| Crystal | Case | Theory | Remark | Result |
|---|---|---|---|---|
| solid Al(tmeda)H3 | chain structure, P21/c, Z = 4 (primitive cell) | r2SCAN-D4//rev-vdW-DF2 | the same calculation in rev-vdW-DF2 missed its lab check on differences between like compounds; melting and decomposition are ignored; this method overstates metal-organics' vapor pressures, on average over tenfold | log10 vapour pressure (Pa) at 25 °C -2.1; log10 vapour pressure (Pa) at 75 °C 0.5; log10 vapour pressure (Pa) at 125 °C 2.6; log10 vapour pressure (Pa) at 175 °C 4.1; sublimation temperature at 1 Torr vapor pressure 386 K |
| Ta2Cl10 in the solid state | molecular solid, space group: C2/m, formula units per primitive cell: 3 | PBE0-D4//rev-vdW-DF2 | the same calculation in rev-vdW-DF2 missed its lab check on differences between like compounds; melting and decomposition are ignored | log10 vapour pressure (Pa) at 25 °C 2.1; log10 vapour pressure (Pa) at 75 °C 3.9; log10 vapour pressure (Pa) at 125 °C 5.3; sublimation temperature at 1 Torr vapor pressure 298 K |